{"compound": "wurtzite AlN", "space_group": "P63mc", "system": "Ge on Al's site next to interstitial N, charge -1, spin 1/2, about Cs symmetry, nucleus: N with 3 Al at 1.87 to 1.89 Å and 1 Ge at 1.96 Å, 1.96 Å from the atom with the most spin, mean of 2 alike", "method": "PBEsol on HSE06 geometries", "remark": "this charge is never the stable one", "a_iso(¹⁴N) [MHz]": 49.0, "axial part b of the ¹⁴N hyperfine interaction (A∥ = a_iso + 2b) [MHz]": 5.43, "CQ(¹⁴N) [MHz]": 1.39, "local spin population from Voronoi analysis [electrons]": 0.120}
{"compound": "clean α-Al₂O₃(0001)", "system": "surface Al atom (bonded to 5 O; 1.6 Å below the adsorbate-free surface's top heavy atom; one of 2 alike) beside intact adsorbed WOCl4, adsorbed at an areal density of 0.73/nm²", "method": "r²SCAN+rVV10", "remark": "partly dissociated, with a bond stretched by over 18%; at best metastable, as a reacted form is lower; a bond of the surface opens", "Al-O bond length (min) [Å]": 1.78, "longest Al–O bond length [Å]": 1.87}
{"compound": "diamond (C)", "system": "(Si_C–N_C) defect complex, 0 charge state, S = 1/2, symmetry close to Cs", "method": "r²SCAN on HSE06 geometries", "combined contribution of all carbon atoms to the net spin magnetisation [electrons]": 0.82, "combined contribution of all nitrogen atoms to the net spin magnetisation [electrons]": 0.17, "combined contribution of all silicon atoms to the net spin magnetisation [electrons]": 0.00}
{"compound": "amorphous Ga-Zn oxide (Ga:Zn = 1:1)", "system": "Ga atom (bonded to 5 O; to 4 O without the defect; 3.21 Å from the defect) at interstitial H (charge -1; as H on metal; nearest metals Ga at 1.5 Å, Zn at 2.8 Å, Zn at 2.9 Å, Ga at 3.1 Å and Ga at 3.2 Å)", "method": "HSE06 on r²SCAN geometries", "remark": "such values missed their lab check; a learned potential made the glass; usually not the lowest form at this charge", "⁷¹Ga quadrupole coupling C_Q (eQV_zz/h) [MHz]": -16.3}